{"formula": "CoRh5Ir2", "sg": "I4/mmm", "xc": "r2SCAN", "main component Vzz of the EFG tensor at Ir [×10²¹ V/m²]": -0.31, "η of the EFG at Ir": 0.44}
{"formula": "tetragonal Rb4IrF10", "sg": "#87", "xc": "r2SCAN", "main component Vzz of the EFG tensor at Ir [×10²¹ V/m²]": 27.4, "η of the EFG at Ir": 0.00}
{"formula": "orthorhombic Sr6CuAu2", "sg": "#58", "xc": "r2SCAN", "main component Vzz of the EFG tensor at Au [×10²¹ V/m²]": 1.94, "η of the EFG at Au": 0.32, "magnitude of CQ(Au) [MHz]": 25.6, "highest ν_NQR(Au) [MHz]": 13.0}
{"formula": "orthorhombic La3Ir2Ge7", "sg": "#65", "xc": "r2SCAN", "main component Vzz of the EFG tensor at Ir [×10²¹ V/m²]": -5.89, "η of the EFG at Ir": 0.15, "magnitude of CQ(Ir) [MHz]": 116, "highest ν_NQR(Ir) [MHz]": 58.4}
{"formula": "α-Hg2MoO4", "xc": "r2SCAN+rVV10", "main component Vzz of the EFG tensor at Hg [×10²¹ V/m²]": -45.4, "η of the EFG at Hg": 0.20, "magnitude of CQ(Hg) [MHz]": 425, "highest ν_NQR(Hg) [MHz]": 214}
{"formula": "monoclinic Rb2AuF6", "sg": "#12", "xc": "r2SCAN", "main component Vzz of the EFG tensor at Au [×10²¹ V/m²]": -25.8, "η of the EFG at Au": 0.08}
{"formula": "orthorhombic AuIn", "sg": "#63", "xc": "r2SCAN", "main component Vzz of the EFG tensor at Au [×10²¹ V/m²]": 14.8, "η of the EFG at Au": 0.06, "magnitude of CQ(Au) [MHz]": 195, "highest ν_NQR(Au) [MHz]": 97.6}
{"formula": "tetragonal BaSr2CaAg", "sg": "#123", "xc": "r2SCAN", "main component Vzz of the EFG tensor at Ag [×10²¹ V/m²]": -2.14, "η of the EFG at Ag": 0.00}
{"formula": "triclinic C12H11HgI2N3O2", "sg": "#2", "xc": "r2SCAN+rVV10", "main component Vzz of the EFG tensor at Hg [×10²¹ V/m²]": -38.8, "η of the EFG at Hg": 0.73, "magnitude of CQ(Hg) [MHz]": 363, "highest ν_NQR(Hg) [MHz]": 197}
{"formula": "monoclinic Mn2PtAu6", "sg": "#12", "xc": "r2SCAN", "main component Vzz of the EFG tensor at Pt [×10²¹ V/m²]": -6.48, "η of the EFG at Pt": 0.71}
{"formula": "orthorhombic Fe3Pd4Au", "sg": "#51", "xc": "r2SCAN", "main component Vzz of the EFG tensor at Au [×10²¹ V/m²]": -5.47, "η of the EFG at Au": 0.00, "magnitude of CQ(Au) [MHz]": 72.3, "highest ν_NQR(Au) [MHz]": 36.2}
{"formula": "tetragonal Fe5RhIr2", "sg": "#139", "xc": "r2SCAN", "main component Vzz of the EFG tensor at Ir [×10²¹ V/m²]": -3.89, "η of the EFG at Ir": 0.34, "magnitude of CQ(Ir) [MHz]": 76.8, "highest ν_NQR(Ir) [MHz]": 39.1}
{"formula": "orthorhombic MoNiPt2", "sg": "#47", "xc": "r2SCAN", "main component Vzz of the EFG tensor at Pt [×10²¹ V/m²]": 6.77, "η of the EFG at Pt": 0.63}
{"formula": "rhombohedral Sc4Co2PtZn", "sg": "#166", "xc": "r2SCAN", "main component Vzz of the EFG tensor at Pt [×10²¹ V/m²]": -2.75, "η of the EFG at Pt": 0.47}
{"formula": "tetragonal NdOs2Si2", "sg": "#139", "xc": "r2SCAN", "main component Vzz of the EFG tensor at Os [×10²¹ V/m²]": 18.7, "η of the EFG at Os": 0.00, "magnitude of CQ(Os) [MHz]": 389, "highest ν_NQR(Os) [MHz]": 194}
{"formula": "orthorhombic PtCu14Zn", "sg": "#38", "xc": "r2SCAN", "main component Vzz of the EFG tensor at Pt [×10²¹ V/m²]": -4.87, "η of the EFG at Pt": 0.67}
{"formula": "AuCd3", "sg": "P63cm", "xc": "r2SCAN", "main component Vzz of the EFG tensor at Au [×10²¹ V/m²]": -7.37, "η of the EFG at Au": 0.06, "magnitude of CQ(Au) [MHz]": 97.5, "highest ν_NQR(Au) [MHz]": 48.8}
{"formula": "NiIr", "sg": "C2/m", "xc": "r2SCAN", "main component Vzz of the EFG tensor at Ir [×10²¹ V/m²]": 6.21, "η of the EFG at Ir": 0.78}
{"formula": "K5AuO2Br2", "sg": "Pbam", "xc": "r2SCAN+rVV10", "main component Vzz of the EFG tensor at Au [×10²¹ V/m²]": -58.3, "η of the EFG at Au": 0.08, "magnitude of CQ(Au) [MHz]": 771, "highest ν_NQR(Au) [MHz]": 386}
{"formula": "tetragonal Zr2Rh4Ir2B", "sg": "#139", "xc": "r2SCAN", "main component Vzz of the EFG tensor at Rh [×10²¹ V/m²]": -1.99}
{"formula": "orthorhombic AuSn3As2", "sg": "#71", "xc": "r2SCAN", "main component Vzz of the EFG tensor at Au [×10²¹ V/m²]": -5.71, "η of the EFG at Au": 0.64, "magnitude of CQ(Au) [MHz]": 75.6, "highest ν_NQR(Au) [MHz]": 40.3}
{"formula": "tetragonal ordered Ba3Mg0.5Zn0.5", "sg": "#139", "xc": "r2SCAN", "main component Vzz of the EFG tensor at Mg [×10²¹ V/m²]": 0.18, "η of the EFG at Mg": 0.63, "magnitude of CQ(Mg) [MHz]": 0.871, "highest ν_NQR(Mg) [MHz]": 0.245, "main component Vzz of the EFG tensor at Zn [×10²¹ V/m²]": 1.45, "η of the EFG at Zn": 0.36}
{"formula": "orthorhombic Sc2InIrO8", "sg": "#65", "xc": "r2SCAN", "main component Vzz of the EFG tensor at Ir [×10²¹ V/m²]": -15.7, "η of the EFG at Ir": 0.14, "magnitude of CQ(Ir) [MHz]": 309, "highest ν_NQR(Ir) [MHz]": 155}
{"formula": "orthorhombic CsHgAlF6", "sg": "#74", "xc": "r2SCAN", "main component Vzz of the EFG tensor at Hg [×10²¹ V/m²]": 17.4, "η of the EFG at Hg": 0.80}
{"formula": "tetragonal LaNiPtSn2", "sg": "#129", "xc": "r2SCAN", "main component Vzz of the EFG tensor at Pt [×10²¹ V/m²]": -3.94, "η of the EFG at Pt": 0.00}
{"formula": "orthorhombic YbIrSi", "sg": "#62", "xc": "r2SCAN", "main component Vzz of the EFG tensor at Ir [×10²¹ V/m²]": -8.75, "η of the EFG at Ir": 0.84, "magnitude of CQ(Ir) [MHz]": 173, "highest ν_NQR(Ir) [MHz]": 95.9}
{"formula": "rhombohedral NiPtTe2", "sg": "#160", "xc": "r2SCAN+rVV10", "main component Vzz of the EFG tensor at Pt [×10²¹ V/m²]": 7.16, "η of the EFG at Pt": 0.00}
{"formula": "monoclinic Li4TiOsO6", "sg": "#5", "xc": "r2SCAN", "main component Vzz of the EFG tensor at Os [×10²¹ V/m²]": 3.28, "η of the EFG at Os": 0.84}
{"formula": "tetragonal Pt7SnSi2", "sg": "#139", "xc": "r2SCAN", "main component Vzz of the EFG tensor at Si [×10²¹ V/m²]": 0.12}
{"formula": "trigonal BiAlOsO6", "sg": "#149", "xc": "r2SCAN", "main component Vzz of the EFG tensor at Os [×10²¹ V/m²]": -9.18, "η of the EFG at Os": 0.72, "magnitude of CQ(Os) [MHz]": 191, "highest ν_NQR(Os) [MHz]": 103}
{"formula": "rhombohedral Ba12RhAu6", "sg": "#148", "xc": "r2SCAN", "main component Vzz of the EFG tensor at Au [×10²¹ V/m²]": 13.7, "η of the EFG at Au": 0.89, "magnitude of CQ(Au) [MHz]": 181, "highest ν_NQR(Au) [MHz]": 101}
{"formula": "rhombohedral AuSn2Te", "sg": "#160", "xc": "r2SCAN+rVV10", "main component Vzz of the EFG tensor at Au [×10²¹ V/m²]": -7.46, "η of the EFG at Au": 0.00, "magnitude of CQ(Au) [MHz]": 98.6, "highest ν_NQR(Au) [MHz]": 49.3}